DFT results

r2SCAN + Landauer transport run on Mn at the Σ7 (111) twist grain boundary in fcc Cu, Cu-site substitution, solute areal density 0.86 nm⁻² (remark: this method missed its lab check on pure metals' clean boundaries; the solute changed the boundary's structure; the functionals differ widely on the added resistance; what a magnetic solute adds depends strongly on the functional; may not be converged) finished: specific resistance for spin-up electrons = 0.207 fΩ m², specific resistance of the spin-down channel = 0.250 fΩ m²